Within a calculation of effective masses (r2SCAN on HSE06's structure, without spin-orbit coupling), lutetium oxysulfide in P3̄m1 is found to have a ⟨mh*⟩ of 0.99 m_0, an electron density-of-states effective mass of 1.21 m_0, a lightest principal electron mass of 0.61 m_0, a largest principal value of the conduction-band effective mass tensor of 0.76 m_0, an interband spacing to the next-higher band at the electron band edge of 2.64 eV and a density of states effective mass of holes mdh of 2.96 m_0. Li₁₀Hf₂MoN₈ in P2₁ was studied in r2SCAN, averaged at 300 K, where its ⟨mh*⟩ equals 0.72 m_0. Ba₂H₂BrF in P3m1 was studied in r2SCAN+rVV10, averaged at 300 K, where its ⟨mh*⟩ equals 1.30 m_0. CsLiMnS₂ in I4̄m2 was studied in r2SCAN, averaged at 300 K, where its ⟨mh*⟩ equals 1.38 m_0.